orthorhombic Cs2Rb2AuI3 (space group Cmmm) by DFT (PBEsol) -> modulus of rigidity (Hill average) 4.79 GPa, polycrystalline Young's modulus (Hill) 12.44 GPa, largest normal-mode wavenumber at the simulation cell's Brillouin-zone center 79.90 cm-1, Hill-averaged Poisson ratio 0.300, longitudinal sound speed in the polycrystalline material 1.993 km/s, vt (polycrystal) 1.066 km/s
orthorhombic AlBNP (space group Pmc21), biaxial ε∥ = +2%, (001) plane by r2SCAN meta-GGA -> average volume per atom 11.9 Å³/atom